DFT results

amorphous mixed oxide of indium, gallium and zinc in the atomic proportions 1:4:1, Ga atom (bonded to 4 O; 3.58 Å from the defect) (the higher in coupling of 2 such) at an O vacancy (charge +2; the missing O was bonded to 2 Ga and 2 Zn; nearest metals Ga at 2.0 Å, Zn at 2.4 Å, Ga at 2.8 Å, Zn at 2.9 Å and Zn at 3.3 Å) by HSE06 on r2SCAN geometries (remark: such values missed their lab check; a learned potential made the glass) => quadrupole interaction constant C_Q of the ⁷¹Ga nucleus 34.7 MHz
amorphous Ga-Zn oxide (Ga:Zn = 1:1), Ga atom (bonded to 4 O; 3.66 Å from the defect) at an O vacancy holding two H (charge +2; as one H on metal and a hydroxyl; the missing O was bonded to 2 Ga and 1 Zn; nearest metals Ga at 1.7 Å, Ga at 1.9 Å, Zn at 2.3 Å, Zn at 2.7 Å and Ga at 3.4 Å) by LAK on r2SCAN geometries (remark: such values missed their lab check; a learned potential made the glass) => quadrupole interaction constant C_Q of the ⁷¹Ga nucleus 5.0 MHz
Ga-Zn-O in the amorphous phase (Ga:Zn at. ratio 5:1), Ga atom (bonded to 4 O; to 5 O without the defect; 3.14 Å from the defect) at interstitial H (charge +1; as a hydroxyl; nearest metals Ga at 2.4 Å, Ga at 2.5 Å, Ga at 2.7 Å, Ga at 3.1 Å and Ga at 3.4 Å) by HSE06 on r2SCAN geometries (remark: such values missed their lab check; a learned potential made the glass; includes a lasting rearrangement of the glass) => quadrupole interaction constant C_Q of the ⁷¹Ga nucleus 34.1 MHz
amorphous mixed oxide of indium, gallium and zinc in the atomic proportions 1:2:1, Ga atom (bonded to 5 O; to 4 O without the defect; 3.07 Å from the defect) at an O vacancy holding one H (charge +1; as H on metal; the missing O was bonded to 1 In and 2 Ga; nearest metals Ga at 1.8 Å, In at 2.3 Å, Zn at 2.8 Å, Zn at 2.8 Å and Zn at 3.1 Å) by DFT-r2SCAN (remark: such values missed their lab check; a learned potential made the glass) => quadrupole interaction constant C_Q of the ⁷¹Ga nucleus 18.5 MHz, quadrupolar asymmetry 0.35